Computed values

r2SCAN+D3(BJ) gives a Te$_{I}$ center (site 3 of 3) in Ba$_4$PI$_5$ [P$\bar{1}$] (1 out of 15) (remark: doubtful: it includes the strain energy of another functional's geometry) a ΔE$_{sub}$ of 2.05 eV.
GGA-PBEsol gives a (10$\bar{1}$0)-oriented intermetallic Nb$_2$PdAl$_3$ surface [P6$_3$/mmc] (13.5 Å slab) an E$_{vac}$ − E$_F$ of 4.12 eV.
MACE-MPA-0 (machine-learned potential) gives a neutral Ti$_{Li}$ center in LiTiNO [Pmmn] (32-atom cell, chemical potentials of the pure elements) a formation energy E$_f$ of -1.43 eV.
AM05 gives intermetallic CrAl$_2$ [Cmcm] a DOS within ~0.4 eV of E$_F$ of 0.508 states/eV per atom and a largest local spin magnetic moment μ$_{spin}$ of 1.941 μ_B.
HISS gives a (001)-oriented intermetallic Sr$_8$Ca surface [I4/mmm] (5.9 Å slab) (remark: doubtful: it includes the strain energy of another functional's geometry) a surface energy of 0.35 J m-2.
MACE-MPA-0 (machine-learned potential) predicts that Cd substituting for Ga in SrPtGa [P-6m2] (1 in 8) has a ΔE$_{sub}$ of 0.63 eV.
r2SCAN-L gives a neutral Al$_{Ni}$ center (site 1 of 2) in intermetallic Co$_2$PtNi$_2$Al$_5$ [P4mm] (40-atom host supercell) a DOS within ~0.4 eV of E$_F$ of 0.451 states/eV per atom.
MS-PBEl gives NiAs-type AlP [P63/mmc] a DOS within ~0.4 eV of E$_F$ of 0.154 states/eV per atom.